DFT results

Q: What does LDA give for the PtTl2Cl5Br(100) surface in I4mm, tetragonal (6.9 Å film)?
A: The electron affinity (EA) is 5.34 eV.

Q: What does HSEsol give for the (010) surface of Pd3Sb2 in Ibam (10.9 Å film) (remark: doubtful: it includes the strain energy of another functional's geometry)?
A: The γ_surf is 0.75 J/m^2.

Task: estimate the LDA result for the ZrScGe(001) surface in P4/nmm, tetragonal (7.5 Å film) (remark: doubtful: it includes the strain energy of another functional's geometry).
Answer: γ_surf 1.13 J/m^2

Task: estimate the HSEsol result for the AlTi3O(110) surface in Cmcm, orthorhombic (11.6 Å film).
Answer: DOS within ~0.2 eV of EF 0.506 states/eV per atom